DFT results

Calculations on ZrAl2Ge (space group #139) with r2SCAN yield a theoretical density of 5.23 g/cm^3, a formation energy ΔEcp relative to the most competing phases of 89 meV/atom, a cohesive energy of 4.61 eV per atom and a D(EF) of 0.45 per eV per atom.
With the study of a defect (r2SCAN, against HSE06's band edges, with one trapped carrier's self-interaction removed), we obtain for Li on Mg's site in Mg2SeS (space group P-6m2) a defect formation energy (DFE) with EF at the center of the band gap, under defect-favoring growth conditions of -0.75 eV.
Calculations on YFe2O5 (space group #14) with r2SCAN+U yield a volume of 11 A^3/atom.
Calculations on W4Mo3Se24S14 (space group #143) with HSE06+D3 yield a computed smallest direct band-gap energy Eg,dir of 1.76 eV, a computed Eg^SOC of 1.68 eV, a theoretical density of 4.86 g/cm^3 and a formation energy ΔEcp relative to the most competing phases of 87 meV/atom.
Calculations on Bi2Ti3O9 (space group #46) with r2SCAN+rVV10 yield a theoretical density of 6.68 g/cm^3 and a cohesive energy of 5.90 eV per atom.
With r2SCAN, we obtain for HfMo (space group #227) a magnetization M of 0.0 μB/atom.
Calculations on ScSe3 (space group #130) with rev-vdW-DF2 yield a theoretical density of 5.45 g/cm^3, a formation energy ΔEcp relative to the most competing phases of 39 meV/atom and a D(EF) of 0.27 per eV per atom.
With r2SCAN, we obtain for Sr3Ru8Sb8 (space group P4/mmm) a volume of 24 A^3/atom.
With r2SCAN, we obtain for NiAu3 (space group P4/mmm) a volume of 16 A^3/atom.
Calculations on ordered In0.5Ga0.5As (space group #31) with r2SCAN+rVV10 yield a theoretical density of 5.51 g/cm^3, a formation energy ΔEcp relative to the most competing phases of 15 meV/atom and a cohesive energy of 3.34 eV per atom.
With r2SCAN+rVV10, we obtain for the (0001) surface plane of CsScPt3 (space group #164) a WF of 1.8 eV.
Calculations on sodalite-type Na4Ga3Ge3O12(BH4) with r2SCAN yield a theoretical density of 3.20 g/cm^3, a formation energy ΔEcp relative to the most competing phases of 78 meV/atom and a cohesive energy of 4.40 eV per atom.
With r2SCAN+rVV10, we obtain for the (11-23) surface of MgCd2As6O18 (space group R-3m) a VBM depth below vacuum of 7.8 eV.
Calculations on PbSbF7 (space group #2) with r2SCAN yield a bulk modulus K of 30 GPa.
Calculations on the (010) surface plane of Ni2SiP (space group #61) (slab: large) with the study of adsorption in BEEF-vdW (on RPBE's structures) yield a standard deviation of the hydrogen adsorption energy over the BEEF-vdW ensemble of 0.06 eV, a standard deviation of the sulfur adsorption energy over the BEEF-vdW ensemble of 0.11 eV and a σ_BEEF-vdW(ΔE_ads(H) − ΔE_ads(S)) of 0.10 eV.
Calculations on Fe2MnGe (space group #11) with r2SCAN yield a ΔHf of -0.1 eV per atom.
Calculations on Sr4Nd4Ga3AlO16 (space group #1) with r2SCAN, over all directions yield an effective mass of electrons of 0.65 mₑ.
With HSE06, we obtain for NaBiNiWO6 (space group #146) a computed band-gap energy of 3.5 eV.
Calculations on LiAlSn2F12 (space group #2) with r2SCAN yield a self-trapped hole level depth of 4.50 eV and a self-trapping energy for holes of 1.70 eV.
With r2SCAN, we obtain for Rh5AsP2 (space group #139) a theoretical density of 8.65 g/cm^3, a formation energy ΔEcp relative to the most competing phases of 53 meV/atom, a cohesive energy of 5.32 eV per atom and a D(EF) of 0.36 per eV per atom.
With HSE06, we obtain for Ag18TcOI4F16 (space group #10) a computed smallest direct band-gap energy Eg,dir of 1.34 eV.
With r2SCAN+U, we obtain for CaMn2(P2O7)2 (space group #1) a magnetization M of 0.0 μB/atom.
With r2SCAN, we obtain for Sc4ON3 (space group #221) a surface energy for the energetically favored orientation and termination of 1.22 J/m² and a work function Φ for the most stable facet and termination of 1.67 eV.
Calculations on NaCuS (space group #194) with r2SCAN yield a bulk modulus K of 52 GPa.
With HSE06, we obtain for Pb2ZnSi2O7 (space group P42/mnm) a computed band-gap energy of 4.3 eV.
With r2SCAN+rVV10, we obtain for CsSc3O5 (space group #62) a magnetization M of 0.0 μB/atom.
Calculations on the (10-11) surface plane of Zn8Al7SbAs8S8 (space group #160) with r2SCAN (remark: may be polar) yield a surface formation energy of 0.7 J/m².
With r2SCAN, we obtain for the (001) surface plane of W3Ge (space group #129) (remark: on (001), next to Ge) a r2SCAN activation energy for H2O dissociation from the gas phase of 0.65 eV, a r2SCAN activation energy for dissociation of adsorbed H2O of 0.80 eV, a transition-state energy ETS for dissociative adsorption of H2O (r²SCAN) of 0.65 eV and a r2SCAN dissociative adsorption energy of H2O (adjacent fragments) of -0.31 eV.
With r2SCAN, we obtain for omega-WB2 a modulus of rigidity of 238 GPa and a Young's modulus of 578 GPa.
With r2SCAN, we obtain for Li2Y2Zr5N8 (space group #164) a bulk modulus K of 192 GPa.
Calculations on LuNb4O8 (space group #187) with r2SCAN yield a volume of 13 A^3/atom.
With HSE06, we obtain for BSCl (space group #164) a computed smallest direct band-gap energy Eg,dir of 4.32 eV.